Simulation summary

Formula, System, Theory, Remark, "E_sol (vs. free gas, < 0 if bound) [eV]"
FSG dielectric (SiOF) with [F] = 7 at.% (Si36F8O68), "one Ar atom, at one cell's lowest site, centred 3.15 Å from the nearest atom of the undisturbed glass, closest contact Ar to F 3.17 Å", r2SCAN on r2SCAN+rVV10 geometries, not checked against measurements; the glass is a bond-switching model, -0.09
densified vitreous SiO2, "one CH4 molecule, at one cell's lowest site, centred 2.91 Å from the nearest atom of the undisturbed glass, closest contact H to O 2.46 Å", rev-vdW-DF2 on r2SCAN+rVV10 geometries, not checked against measurements; the glass is a bond-switching model, -0.03